{"compound": "Co₁₅Mn₂Tm₂(101̄1) surface", "space_group": "R3̄m", "method": "RPBE", "adsorption energy of NH2 by RPBE [eV]": -0.83}
{"compound": "chalcopyrite AgGaS2", "space_group": "I-42d", "method": "hybrid DFT (HSE06)", "net moment [μB per atom]": 0.00}
{"compound": "Sc2NbNi9", "space_group": "P4/mmm", "system": "(001) surface, sites: 1", "method": "RPA, on RPBE's structures", "adsorption energy of H in the RPA [eV]": -0.93, "adsorption energy of CO in the RPA [eV]": -1.90, "adsorption energy of H less that of CO in the RPA [eV]": 0.97}
{"compound": "BeCdSi2P4", "space_group": "I-4", "method": "DFT (r2SCAN)", "energy of formation [eV per atom]": -0.32}
{"compound": "Y3Co2Ga9", "space_group": "Immm", "system": "(011) surface", "method": "DFT (r2SCAN)", "surface energy [J/m²]": 1.26}
{"compound": "O₁₂Ru₂Y₅(112̄) surface", "space_group": "C2/m", "method": "DFT (r2SCAN)", "semilocal electron affinity [eV]": 4.40, "semilocal ionisation energy [eV]": 5.66}
{"compound": "Ag₂Nb₃", "space_group": "I4/mmm", "method": "r2SCAN+rVV10", "density [g/cm³]": 9.40, "energy above competing phases [meV/atom]": 109, "cohesive energy [eV/atom]": 5.22, "states at Fermi level [per eV per atom]": 0.65}
{"compound": "OSc₂Y₂(100) surface", "space_group": "P4/mmm", "method": "DFT (r2SCAN)", "surface energy [J/m²]": 1.08}
{"compound": "B1 calcium polonide", "method": "derived from r2SCAN, and from the RPA on the lowest face (on RPBE's orbitals, with r2SCAN's relaxation)", "Griffith toughness by the RPA [MPa √m]": 0.211}
{"compound": "In₂P₂Sr", "space_group": "P6₃/mmc", "method": "G0W0 from r2SCAN", "calculated excess of the least direct gap over the band gap by G0W0, before the exciton [eV]": 0.00}
{"compound": "Au₂GaMg(101̄2) surface", "space_group": "P6₃/mmc", "method": "the study of adsorption in HSE06+D4 (starting from r2SCAN's structures)", "remark": "on one of two sides that nearly tie", "adsorption energy of H by HSE06+D4 [eV]": -0.08, "adsorption energy of H less that of CO by HSE06+D4 [eV]": 0.50}
{"compound": "InNaTe₂", "space_group": "I4/mcm", "method": "the study of doping limits (r2SCAN+rVV10, against HSE06's band edges)", "n-type doping limit below the conduction-band bottom [eV]": 0.16, "p-type doping limit above the valence-band top [eV]": -0.11}